Simulation summary

A two-dimensional crystal of GeS (+1.5% uniaxial strain along the shortest lattice vector, other dimensions fixed) was studied in GGA-PBE, where its strain energy per atom equals 1.016 meV/atom and its 2D uniaxial stress σ (positive in tension) equals 0.599 N/m.

CsCl-type HfOs ((111) plane strained biaxially by +1%) was studied in MACE-MPA-0 (machine-learned potential), where its strain energy per atom equals 4.476 meV/atom and its ⟨σ_∥⟩ (tension positive) equals 4.118 GPa.

orthorhombic Nb2O5 (Pmm2) ((001) plane strained biaxially by +3%) was studied in PET-MAD-S 1.6 (machine-learned potential), where its strain energy per atom equals 20.80 meV/atom and its ⟨σ_∥⟩ (tension positive) equals 8.647 GPa.

Ge3Si (P-4m2) (+4.5% shear strain between [100] and [001]) was studied in TPSS, where its strain energy per atom equals 8.911 meV/atom and its σ_shear equals 2.741 GPa.

rhombohedral ScBi2FeO6 (R3) ((0001) plane strained biaxially by -1%) was studied in PET-OMat-S (machine-learned potential) (remark: not the ground state), where its strain energy per atom equals 2.280 meV/atom and its ⟨σ_∥⟩ (tension positive) equals -2.792 GPa.

A two-dimensional crystal of ordered ZrPCl0.5Br0.5 (in-plane strain: +1%, biaxial) was studied in AM05, where its strain energy per atom equals 0.869 meV/atom and its mean in-plane stress (σ_xx + σ_yy)/2 (negative in compression) equals 0.656 N/m.

Sr3Hf2ZrO9 (P4/mmm) (+3% biaxial strain in the (001) plane, other dimensions held) was studied in r²SCAN, where its strain energy per atom equals 30.88 meV/atom and its ⟨σ_∥⟩ (tension positive) equals 11.19 GPa.

hcp Fe (P63/mmc) (-3% uniaxial strain along [11-20]) was studied in PET-OMAD-S (machine-learned potential), where its strain energy per atom equals 14.52 meV/atom and its uniaxial tensile stress (negative in compression) equals -16.24 GPa.

trigonal InPO4 (P3121) ([1-100]–[11-20] shear strain: +4.5%) was studied in SevenNet-l3i5 (machine-learned potential), where its strain energy per atom equals 0.896 meV/atom and its σ_shear equals 0.432 GPa.

wurtzite ZnS (P63mc) ((0001)-plane biaxial strain: +2%, cell clamped out of plane) was studied in GGA-PBE, where its strain energy per atom equals 7.336 meV/atom and its ⟨σ_∥⟩ (tension positive) equals 3.028 GPa.

Within PET-OMat-S (machine-learned potential), monoclinic Co2PtNiSi4 (Pm) ((010) plane strained biaxially by +1%) is found to have a strain energy per atom of 1.230 meV/atom and a ⟨σ_∥⟩ (tension positive) of 1.481 GPa.

Within GGA-PBE, quartz (SiO2) (P3221) ((0001)-plane biaxial strain: -4.5%, cell clamped out of plane) is found to have a strain energy per atom of 16.37 meV/atom and a ⟨σ_∥⟩ (tension positive) of -5.123 GPa.

Within GFN1-xTB (tight binding), monoclinic Co3Ni2Si10 (C2/m) ([100]–[010] shear strain: +2.25%) is found to have a strain energy per atom of 0.307 meV/atom and a σ_shear of 0.419 GPa.

monoclinic ordered Cd0.5Zn0.5S0.2Te0.8 (Cm) ((100) plane strained biaxially by +2%) was studied in MACE-MPA-0 (machine-learned potential), where its strain energy per atom equals 5.922 meV/atom and its ⟨σ_∥⟩ (tension positive) equals 1.485 GPa.

Within PET-MAD-S 1.6 (machine-learned potential), a two-dimensional crystal of AuBr (uniaxial strain ε_yy = +1.5%, y in-plane and ⊥ shortest lattice vector) is found to have a strain energy per atom of 0.291 meV/atom and a 2D uniaxial stress σ (positive in tension) of 0.132 N/m.

B2 AgLa ((001) plane strained biaxially by -1%) was studied in PET-MAD-S 1.6 (machine-learned potential), where its strain energy per atom equals 0.465 meV/atom and its ⟨σ_∥⟩ (tension positive) equals -0.231 GPa.